Computed values

orthorhombic magnesium telluride (MgTe) (space group Cmc21), Bi(Te) center, +1.5% (10-10) epitaxial strain, dopant fraction 1/16 | MACE-MPA-0 (machine-learned potential) | substitutional energy: 1.90 eV
monoclinic BiSbTe3 (space group C2/m), atomically thin sheet, number of layers: 2 | PBE+D3 | electron affinity χ: 4.47 eV
BaSr2Ti2SnO9 (space group P3m1), neutral Ti vacancy (site 2 of 2), 30-atom cell | SCAN | M_tot per cell: 4 Bohr magnetons | largest atomic spin magnetic moment: 0.608 Bohr magnetons
hcp aluminium, In(Al) center, sublattice concentration 1/48 | PBE+D3(BJ) (remark: doubtful) | near-Fermi-level density of states (DOS, window half-width ≈ 0.4 eV): 0.379 states/eV per atom